Simulation summary

| crystal | space group | system | method | remark | result |
|---|---|---|---|---|---|
| bare α-Al2O3(0001) | - | O atom (in C2H3O2; bonded to C, and to Al of the surface) of reacted acetic acid (split into C2H3O2 (on Al) and H (on O)), coverage 0.73 per nm² | r2SCAN on r2SCAN+rVV10 geometries | other products may be lower | ground-state Bader charge of O -1.37 e; final-state partial charge on O from Bader analysis, including the charge of the core hole -0.76 e; increase in the adsorbate's Bader electron population with the core hole (an overestimate of the charge transfer) 0.11 |
| a-HfO2 (6.7 OH/nm²) | - | O atom (in C5HF6O2; bonded to C, and to Hf of the surface) of reacted hexafluoroacetylacetone (enol) (split into C5HF6O2 (on Hf) and H (on O)), surface coverage 0.84 nm⁻² | r2SCAN on r2SCAN+rVV10 geometries | one small patch, and a learned potential made the glass; other products may be lower | ground-state Bader charge of O -1.23 e; final-state partial charge on O from Bader analysis, including the charge of the core hole -0.74 e; increase in the adsorbate's Bader electron population with the core hole (an overestimate of the charge transfer) 0.14 |
| dried amorphous SiO2, with strained, exposed Si and 1.4 free OH per nm² | - | surface O atom (bonded to H and Si; donating an H bond to O; 2.5 Å below the adsorbate-free surface's top heavy atom) beside reacted CF3COOH (split into C2F3O2 (on Si) and H (on O)), coverage 0.69 per nm² | r2SCAN on r2SCAN+rVV10 geometries | one small patch, and a learned potential made the glass; the surface is metastable, as it has a lower form; other products may be lower | ground-state Bader charge of O -1.49 e; final-state partial charge on O from Bader analysis, including the charge of the core hole -1.04 e |
| InGaZnO4 | P2/m | point defect Rh(Ga), Ga/Zn row ordering, q = +2 | r2SCAN | - | Bader effective charge of an individual O atom at a distance of 1.8 Å from the defect center -0.95 e; mean QTAIM charge q(O) of 2 atoms 1.9 Å from the centre of the defect -1.02 e; Bader effective charge of an individual O atom at a distance of 2.0 Å from the defect center -1.13 e; Bader effective charge of an individual O atom at a distance of 2.1 Å from the defect center -1.17 e; Bader effective charge of an individual Ga atom at a distance of 3.2 Å from the defect center 1.91 e; mean QTAIM charge q(Zn) of 2 atoms 3.2 Å from the centre of the defect 1.32 e |
| clean monoclinic ZrO2(-111) slab | - | O atom (bonded to C, and to Zr of the surface; O-C 1.17 Å, O-surface Zr 2.44 Å; one of 2 alike) of intact adsorbed Mo(CO)6, surface coverage 0.75 nm⁻² | r2SCAN on r2SCAN+rVV10 geometries | - | ground-state Bader charge of O -1.23 e; final-state partial charge on O from Bader analysis, including the charge of the core hole -0.76 e; increase in the adsorbate's Bader electron population with the core hole (an overestimate of the charge transfer) 0.16; initial-state O 1s CLS range over like atoms (max − min) 0.15 eV |
| cubic In2O3 | - | (Al(In)–H(i)) defect complex, q = +1, In site (6 × O, 2.18 Å) | r2SCAN | - | Bader effective charge of an individual O atom at a distance of 3.7 Å from the defect center -1.28 e; Bader effective charge of an individual O atom at a distance of 3.8 Å from the defect center -1.27 e; Bader effective charge of an individual O atom at a distance of 3.9 Å from the defect center -1.28 e; Bader effective charge of an individual In atom at a distance of 4.0 Å from the defect center 1.94 e; Bader effective charge of an individual O atom at a distance of 4.3 Å from the defect center -1.28 e |
| ordered Hf0.5Zr0.5O2 | Pc | (F(O)–V(O)) defect complex, polar orthorhombic polymorph, Hf/Zr ordered on alternate (001) planes, net charge +1, on O sites with coordination shells [2 Hf at 2.12–2.24 Å + 2 Zr at 2.15–2.26 Å] and [2 Hf at 2.04–2.13 Å + 1 Zr at 2.17 Å] | r2SCAN | - | Bader effective charge of an individual O atom at a distance of 4.0 Å from the defect center -1.34 e; Bader effective charge of an individual O atom at a distance of 4.1 Å from the defect center -1.33 e; Bader effective charge of an individual O atom at a distance of 4.6 Å from the defect center -1.33 e; Bader effective charge of an individual O atom at a distance of 5.8 Å from the defect center -1.33 e |
| tetragonal rutile SnO2 | - | point defect Os(Sn), charge +2, atom: O with 1 Os at 1.87 Å and 2 Sn at 2.25 Å, 1.9 Å from the defect | r2SCAN | - | ground-state Bader charge of O -1.05 e; change in O Bader charge relative to the perfect crystal 0.24 e |